Computed values

According to DFT-HSE06, LiMnS<sub>2</sub> (No. 58) has a calculated minimum direct band gap of 1.92 eV.
At the DFT-HSE06 level, Li<sub>2</sub>AtBr (No. 156) shows a calculated minimum direct band gap of 4.10 eV, a calculated electronic band gap E<sub>g</sub> with SOC included of 3.11 eV and a calculated minimum vertical band gap in the presence of SOC of 3.11 eV.